First-principles data

Task: estimate the r²SCAN result for SnIrTe (space group P2$_{1}$/c).
Answer: formation energy per atom -0.40 eV atom⁻¹

Q: What does r²SCAN give for ZrCo$_{2}$RuB (space group P4/mmm)?
A: The formation energy per atom is -0.37 eV atom⁻¹.

Q: What does r²SCAN+U give for CuGa$_{2}$O(SeO$_{3}$)$_{3}$ (space group Pmna)?
A: The formation energy per atom is -1.28 eV atom⁻¹.

Q: What does r²SCAN give for Nb$_{2}$NiSi$_{2}$ (space group C2/m)?
A: The formation energy per atom is -0.74 eV atom⁻¹.

Q: What does r²SCAN give for La$_{3}$ZrPd$_{12}$ (space group P4/mmm)?
A: The formation energy per atom is -0.82 eV atom⁻¹.

Task: estimate the r²SCAN+rVV10 result for CeYbSe3 (space group Cmcm).
Answer: formation energy per atom -2.08 eV atom⁻¹

Q: What does r²SCAN give for TaRu$_{3}$ (space group Imm2)?
A: The formation energy per atom is -0.17 eV atom⁻¹.

Q: What does r²SCAN+U give for Ba$_{4}$Co$_{6}$F$_{19}$ (space group C2)?
A: The formation energy per atom is -3.05 eV atom⁻¹.

Q: What does r²SCAN+rVV10 give for Ba$_{8}$AgBi$_{5}$ (space group I$\bar{4}$)?
A: The formation energy per atom is -1.08 eV atom⁻¹.

Q: What does r²SCAN give for KAu$_{2}$F$_{7}$ (space group C2/c)?
A: The formation energy per atom is -1.62 eV atom⁻¹.

Task: estimate the r²SCAN+U result for CuCo2(AsO4)2 (space group P-1).
Answer: formation energy per atom -1.36 eV atom⁻¹

Q: What does r²SCAN give for YAlSn$_{2}$ (space group P4/mmm)?
A: The formation energy per atom is -0.38 eV atom⁻¹.